DFT results

Crystal & Space group & System & Functional & Work function [eV] & expt. \\
\hline
MnP-type nickel germanide & - & (010) surface, 3.4 Å thick & WC & 4.73 & - \\
B1 niobium monocarbide & - & (001) surface, 9.0 Å thick & r²SCAN & 3.50 & NbC (Fm-3m): work function 4.02 eV (298 K) \\
fluorite-type AuGa₂ & - & (110) surface, 8.8 Å thick & GGA-PBE & 4.36 & - \\
In1 N2 Sc1 & R3̄m & (112̄0) surface, 4.9 Å thick & GGA-PBE & 3.89 & - \\
Ge1 Nb1 Si3 Ti1 & C2 & (100) surface, 6.3 Å thick & r²SCAN & 4.31 & - \\
P1 V1 Zr1 & Pnma & (001) surface, 3.9 Å thick & r²SCAN & 3.86 & - \\
niobium phosphide & I4₁md & (110) surface, 5.9 Å thick & PW91 & 3.89 & - \\
B1 scandium nitride & - & (001) surface, 8.9 Å thick & GGA-PBEsol & 3.55 & - \\
costibite cobalt antimony sulfide & Pmn2₁ & (100) surface, 5.4 Å thick & GGA-PBEsol & 4.75 & - \\
Ag1 In1 Li1 Pd1 & F4̄3m & (110) surface, 4.5 Å thick & GGA-PBE & 4.08 & - \\
CuAl2-type AgIn₂ & - & (101) surface, 11.1 Å thick & PW91 & 3.82 & - \\
Al1 Au1 Ga1 & F4̄3m & (110) surface, 6.5 Å thick & GGA-PBE & 4.45 & - \\